SrFeRhP2 (I-4m2) by DFT-r2SCAN => elastic constant C33 111.6 GPa, elastic constant C44 33.73 GPa, Poisson's ratio (Hill average) 0.268, longitudinal speed of sound in a polycrystal 5.399 km/s, transverse speed of sound in a polycrystal 3.039 km/s, elastic Debye temperature 387.4 K